DFT results

G0W0 from r²SCAN (with r²SCAN's spin-orbit coupling added) predicts that calcite-type InBO3 has a lowest direct bandgap relative to the fundamental bandgap (one-shot GW with spin-orbit interaction) of 0.48 eV.
G0W0 from r²SCAN (with r²SCAN's spin-orbit coupling added) predicts that Ca4Zn2As2Te3 [P-3m1] has a lowest direct bandgap relative to the fundamental bandgap (one-shot GW with spin-orbit interaction) of 0.02 eV.
G0W0 from r²SCAN (with r²SCAN's spin-orbit coupling added) gives BiSb3S6 [P2_1/m] a lowest direct bandgap relative to the fundamental bandgap (one-shot GW with spin-orbit interaction) of 0.09 eV.